{"formula": "NaAgIn2S4", "sg": "I-4", "xc": "vdW-DF3-opt2", "electron effective mass m* [m₀]": 0.16}
{"formula": "ZnSc2O", "sg": "R3m", "case": "on the lattice of MgSc2O", "xc": "SevenNet-l3i5 (machine-learned potential)", "lowest Γ-point phonon frequency excluding acoustic modes (imaginary reported as negative) [cm⁻¹]": 82.80}
{"formula": "trigonal CaBa2Te3", "sg": "No. 164", "xc": "DFT (LDA)", "elastic modulus C13 [GPa]": 31.13, "elastic modulus C33 [GPa]": 58.36, "elastic modulus C44 [GPa]": 32.82, "ν_VRH": 0.272, "speed of sound (longitudinal, polycrystalline) [km/s]": 3.613, "transverse elastic wave velocity in the polycrystal [km/s]": 2.021}
{"formula": "tetragonal Bi2MgSrCs2", "sg": "No. 115", "xc": "DFT-PBEsol", "volume [Å³ per atom]": 42.5}
{"formula": "rhombohedral TlHF2", "sg": "No. 166", "xc": "DFT-PBEsol", "volume [Å³ per atom]": 19.3}
{"formula": "Hf4AsPTe4", "sg": "C2/m", "xc": "r2SCAN+D3(BJ)", "D_calc [g/cm³]": 8.778, "mean nearest-neighbour (NN) spacing [Å]": 2.725, "lattice parameter along the a axis [Å]": 19.89, "b [Å]": 3.832, "c [Å]": 6.642, "cell angle beta (conventional cell) [°]": 96.31}
{"formula": "tetragonal Zr4Sc", "sg": "No. 87", "xc": "TM", "heat of formation [eV atom⁻¹]": 0.04}
{"formula": "rhombohedral Al2RhNi", "sg": "No. 160", "xc": "PET-OMat-S (machine-learned potential)", "lowest Γ-point phonon frequency excluding acoustic modes (imaginary reported as negative) [cm⁻¹]": 82.91}
{"formula": "tetragonal Zr2Y2GeSi", "sg": "No. 99", "xc": "DFT (LDA)", "volume [Å³ per atom]": 21.6}
{"formula": "tetragonal InZnLu2", "sg": "No. 123", "xc": "DFT-HSE06", "volume [Å³ per atom]": 23.3}
{"formula": "monoclinic HfSn2GeN4", "sg": "No. 8", "xc": "PET-MAD-S 1.6+D3(BJ) (machine-learned potential)", "volume [Å³ per atom]": 15.1}
{"formula": "Mg3ZnO4", "sg": "P3m1", "case": "+2% uniaxial strain along [0001], other dimensions held", "xc": "DFT-r2SCAN", "mean nearest-neighbour (NN) spacing [Å]": 1.982, "min. O–1NN distance [Å]": 1.972, "distance from oxygen to the furthest atom in its first coordination sphere [Å]": 2.002}